Computed values

RPBE ΔSCF on r²SCAN+rVV10 geometries gives a surface Co atom (bonded to 7 Si, and to Al of the adsorbate; 0.6 Å below the adsorbate-free surface's top heavy atom) beside intact adsorbed AlMe2(OiPr) on clean Si-Co-Si trilayer-terminated CoSi2(111) (coverage = 0.91/nm2) (remark: its lab check passed, but had no case like this; at best metastable, as a reacted form is lower) a core-level Co 2p3/2 binding-energy shift (relative to the substrate's own line) of -0.04 eV.

PBEsol ΔSCF on r²SCAN+rVV10 geometries gives a surface Co atom (bonded to 9 Co, and to O of the adsorbate; 0.1 Å above the adsorbate-free surface's top heavy atom; one of 9 alike) beside reacted O3 (split into 3 × O (on Co)) on bare Co(0001) surface (coverage = 1.19/nm2) (remark: other products may be lower; about the mean of a spin-split line) a core-level Co 2p3/2 binding-energy shift (relative to the substrate's own line) of 0.02 eV.